First-principles data

NiCu [C2/m, #12], +1.2% strain applied along the [010] axis by LDA => longest distance from Ni to its first shell of neighbours 2.483 Å, mean transverse strain -0.400 %
NiPt3Si4 [Pm, #6], +2% equibiaxial strain in (100) by PBE => longest distance from Ni to its first shell of neighbours 2.963 Å, strain normal to the (100) plane -1.613 %
Co2Ni3Si10 [Immm, #71] by PBE => longest distance from Ni to its first shell of neighbours 2.355 Å
ordered Ni2Ge0.75Si0.25 [Imm2, #44] by PBEsol => longest distance from Ni to its first shell of neighbours 2.652 Å
ordered NiGe0.25Si0.75 [Pm, #6], -1.2% equibiaxial strain in (001) by PBEsol => longest distance from Ni to its first shell of neighbours 2.750 Å, strain normal to the (001) plane 1.353 %
LiNiP2O7 [C2, #5], -0.8% equibiaxial strain in (100) by r²SCAN => longest distance from Ni to its first shell of neighbours 2.101 Å, strain normal to the (100) plane 0.613 %
Co3Ni2Si10 [C2/m, #12], -2.4% equibiaxial strain in (001) by PBE => longest distance from Ni to its first shell of neighbours 2.366 Å, strain normal to the (001) plane 2.536 %
Ni3Zn3Sn2 [Pmm2, #25] by PBE => longest distance from Ni to its first shell of neighbours 3.237 Å